Calculations on HfCl4 adsorbed at the bare (110) facet of InP (0.68 intact molecules per nm²) with rev-vdW-DF2//r2SCAN+rVV10 (remark: the same calculation in r2SCAN+rVV10 missed its lab check) yield an adsorption energy (negative if bound) of -1.20 eV. With PBEsol, we obtain for a cluster of 6 Au atoms on TiN(111) where the next N layer is replaced in full by O (no chemical reaction with the support) (remark: the same calculation in r2SCAN+rVV10 missed its lab check; a larger cell may hold a lower, longer shape; an idealized termination) an energy of the heaped or upright form less the flat-lying form of -0.59 eV.